* MoAs2S (C2/m): DFT (r2SCAN) bulk elastic modulus 69 GPa
* Si (P2_1/m): DFT (r2SCAN) calculated minimum direct band gap 0.45 eV; vs experimental value: Si (Fd-3m): smallest direct gap 3.37 eV (0 K, at Gamma point)
* Pb2GeF8 (C2/m): DFT (r2SCAN) minimum germanium–fluorine bond distance d_min 1.77 Å, minimum lead–fluorine bond distance d_min 2.35 Å
* MgNi12B5 (magnesium nickel boride) (Immm): DFT (r2SCAN) Ni 3d PDOS per atom integrated over occupied states 8.8, occupied Ni 3d band center relative to the Fermi level -2.23 eV, B 2p PDOS per atom integrated over occupied states 2.7, occupied B 2p band center relative to the Fermi level -5.36 eV
* Na4NpO4(OH)3·2H2O (P-1): DFT (r2SCAN) E_hull 1 meV atom⁻¹, E_coh per atom 4.10 eV/atom, crystallographic density Dx 3.46 g/cm^3, ΔHf (incl. SOC) -1.709 eV/atom
* LaPt4In (Cmmm): DFT (r2SCAN) Bader volume averaged over La sites 20.9 Å³, Bader volume averaged over Pt sites 20.2 Å³, Bader volume averaged over In sites 15.9 Å³
* C6H8N10O10 (P-1): r²SCAN+rVV10 shifted to the HSE06 gap static refractive index n(0) 1.85, ion-clamped dielectric constant 3.43, refractive index at 589 nm 1.95, long-wavelength birefringence 0.437, double refraction for 589 nm light 0.531, Abbe number 11
* FeC6O4Cl2·3H2O (C2/c): hybrid DFT (HSE06) calculated minimum direct band gap 1.26 eV
* Mg4SnGe (R-3m): DFT (r2SCAN) C11 104 GPa, C12 24.3 GPa, C13 21.5 GPa, C33 110 GPa, C44 41.6 GPa, C14 -1.7 GPa
* MnCoIr2 intermetallic (I-4m2): DFT (r2SCAN) magnitude of the spin contribution to the manganese magnetic moment in the presence of SOC 3.43 μB, magnitude of the spin contribution to the cobalt magnetic moment in the presence of SOC 1.67 μB
* Hg3In4I4 (mercury indium iodide) (P-1): r²SCAN+rVV10 DOS-weighted average of E − E_VBM over occupied I 5p states -2.68 eV
* PbPaCl6 (lead protactinium chloride) (C2/m): r²SCAN+rVV10 net magnetization 0.047 T
* YCuAsO (P4/nmm): DFT (r2SCAN) absorption cross section per particle volume (C_abs/V) for a small sphere immersed in water, 400 to 700 nm 5.9 μm²/μm³, absorption cross section per particle volume (C_abs/V) for a small sphere immersed in water, 700 to 1350 nm 22 μm²/μm³
* Nb5Ni (Cmmm): DFT (r2SCAN) R at λ = 450 nm 64 %, R at λ = 550 nm 70 %, R at λ = 633 nm 73 %, R at λ = 650 nm 73 %
* BaAu2Al2 intermetallic (C2/c): DFT (r2SCAN) electronic density of states N(EF) with SO coupling 0.34 per eV per atom
* Cm2GeMoO8 (I-4): DFT (r2SCAN) in-plane (ab) hole effective mass 9.3 m0, c-axis hole effective mass 10 m0